r²SCAN on HSE06 geometries predicts that Ca on Al's site next to Y on Al's site in wurtzite AlN in P63mc (charge +1, spin 1, about Cs symmetry, nucleus: N with 4 Al at 1.86 to 1.90 Å, 2.79 Å from the atom with the most spin, mean of 2 alike) (remark: in a test radical the isotropic part was over 25% off the all-electron value) has an isotropic ¹⁴N hfcc of 2.42 MHz and a ¹⁴N dipolar HFCC A_dip (A∥ = A_iso + 2A_dip) of 1.81 MHz.